At the r²SCAN, with independent particles level, rhombohedral Ti₃ON in R3c shows an imaginary refractive index k of the film at 248 nm of 2.17 and a 248 nm refractive index (RI) of the film of 1.52. At the r²SCAN with the gap of HSE06, with independent particles level, 1T-zirconium(IV) selenide shows an imaginary refractive index k of the film at 248 nm of 1.51 and a 248 nm refractive index (RI) of the film of 3.09. According to r²SCAN, with independent particles, rhombohedral Zn₁₇Y₂ in R3̄m has an imaginary refractive index k of the film at 248 nm of 2.93 and a 248 nm refractive index (RI) of the film of 0.92. At the r²SCAN, with independent particles level, rhombohedral CuAg₆F₁₂ in R3̄ shows an imaginary refractive index k of the film at 248 nm of 0.36 and a 248 nm refractive index (RI) of the film of 1.40.